Simulation summary

Sc₃₁InO₃₂(O₂)₁₆ (Cm) was studied in HSE, where its computed band-gap energy (incl. SOC) equals 5.30 eV.
the ordered W₀.₈₇₅Mo₀.₁₂₅ (011̄2) surface (R3̄m) was studied in GGA-PBEsol, where its surface energy per unit area equals 3.51 J/m^2.
Within HSE, NiGa₂Te₄ (P3̄m1) is found to have a computed energy band gap of 0.90 eV.
Within r²SCAN, CoNiGa₂ (P4/mmm) is found to have an incompressibility of 179 GPa.